First-principles data

Compound	Space group	Theory	Remark	Formation energy [eV/atom]
NiCuIn4	P4/mmm	HSE06 hybrid DFT	doubtful: it includes the strain energy of another functional's geometry	-0.13
La2CuZn	R3m	r²SCAN+D3(BJ)	-	-0.18
YScO3	R3c	MACE-MPA-0 (machine-learned potential)	-	-3.67
Sr2Cu2Ga	Immm, no. 71	HSE06 hybrid DFT	doubtful: it includes the strain energy of another functional's geometry	-0.20
CoP2O6	P-31m, no. 162	DFT-LDA	not the ground state; doubtful: it includes the strain energy of another functional's geometry	-1.99
Al3B2P3As2	R3m, no. 160	HSE06 hybrid DFT	-	-0.30
CdSn3	I4/mmm, no. 139	HSE06 hybrid DFT	-	0.15
ZnPb3Sn2Te6	C2/m, no. 12	GGA-PBEsol	-	-0.28